First-principles data

[LDA] Ni3Sn2 (Pnma): density of states within about 0.4 eV of the Fermi level = 0.562 states/eV per atom
[r²SCAN] D022 titanium trialuminide, Hf at the Ti position, site fraction 1/9: density of states within about 0.4 eV of the Fermi level = 0.399 states/eV per atom
[PBE] HfTiN2 (P-3m1): density of states within about 0.4 eV of the Fermi level = 0.433 states/eV per atom
[rev-vdW-DF2] ruthenium oxide (RuO2) (P42/mnm, No. 136): density of states within about 0.4 eV of the Fermi level = 0.644 states/eV per atom
[PBEsol] intermetallic Ta2V3Mn (R-3m, No. 166): density of states within about 0.4 eV of the Fermi level = 0.604 states/eV per atom
[GFN1-xTB (tight binding)] SiGe (Iba2, No. 45): density of states within about 0.4 eV of the Fermi level = 0.152 states/eV per atom
[r²SCAN] tin ditelluride (SnTe2) (Pa-3, No. 205), Br at the Te position, site fraction 1/16: density of states within about 0.4 eV of the Fermi level = 0.247 states/eV per atom
[PBEsol] lithium magnesium bismuth arsenide (Li2Mg2BiAs) (Pmm2, No. 25), neutral Mg vacancy (3-fold site), 36-site supercell: density of states within about 0.4 eV of the Fermi level = 0.179 states/eV per atom
[PBEsol] Ta2Nb4C3N3 (P3m1, No. 156), Si at the C position (site 3 of 3), with 16.7% silicon: density of states within about 0.4 eV of the Fermi level = 0.427 states/eV per atom
[PBE] intermetallic NaBa6Sc (P-6m2, No. 187), neutral Sc self-interstitial, 24-site supercell: density of states within about 0.4 eV of the Fermi level = 1.828 states/eV per atom
[optB86b-vdW] SnWO4 (I41md): density of states within about 0.4 eV of the Fermi level = 0.504 states/eV per atom
[PBE+D3(BJ)] GaAl5N4As2 (P3m1, No. 156), Si at the N position (site 1 of 4), site fraction 1/16: density of states within about 0.4 eV of the Fermi level = 0.109 states/eV per atom
[PBEsol] intermetallic WMo (C2/m, No. 12), vanadium at the W position (next to 4 Mo and 4 W), site fraction 1/12: density of states within about 0.4 eV of the Fermi level = 0.551 states/eV per atom
[PBEsol] MnP-type palladium monogermanide (Pnma, No. 62), (010) surface, thickness t = 7.1 Å: density of states within about 0.4 eV of the Fermi level = 0.420 states/eV per atom
[SCAN] vanadium bismuth antimonide (V6BiSb3) (R3m, No. 160): density of states within about 0.4 eV of the Fermi level = 0.759 states/eV per atom
[r²SCAN] Ge3C (C2/m), Sb substituting for Ge (4-fold site), 3.33% Sb: density of states within about 0.4 eV of the Fermi level = 0.095 states/eV per atom
[RPBE] HfSTe, sheet (remark: doubtful): density of states within about 0.4 eV of the Fermi level = 0.183 states/eV per atom
[PBE+D3(BJ)] TaNbS2Se2 (P-6m2, No. 187) (remark: doubtful): density of states within about 0.4 eV of the Fermi level = 0.669 states/eV per atom
[r²SCAN] calcium triphosphide (CaP3) (C2/m, No. 12): density of states within about 0.4 eV of the Fermi level = 0.033 states/eV per atom
[LAK] Si3CSn2 (P3m1, No. 156), Bi at the Si position (next to 1 Si and 3 Sn), site fraction 1/12: density of states within about 0.4 eV of the Fermi level = 0.169 states/eV per atom
[LDA] lead niobium oxide (PbNbO3) (Pm-3m, No. 221), Ga at the Pb position, site fraction 1/8: density of states within about 0.4 eV of the Fermi level = 0.355 states/eV per atom
[PBEsol] TaMoCN (P3m1): density of states within about 0.4 eV of the Fermi level = 0.303 states/eV per atom
[PBEsol] intermetallic TiGaAl (I41md, No. 109), neutral Ti vacancy (next to 6 Al, 4 Ga and 2 Ti), 24-site supercell (remark: doubtful: the average over energy may be far from the value at the Fermi level itself, and can even change the other way): density of states within about 0.4 eV of the Fermi level = 0.427 states/eV per atom
[PBEsol] SeS3 (Im-3m, No. 229): density of states within about 0.4 eV of the Fermi level = 0.476 states/eV per atom